- hexagonal Zr5Si3N in P63/mcm, #193: r2SCAN meta-GGA square root of the Fermi-surface average of v_F² 3.68 10⁵ m/s, a-axis plasma frequency 2.24 eV, ħω_p,b 2.24 eV, c-axis plasma energy ħω_p 3.27 eV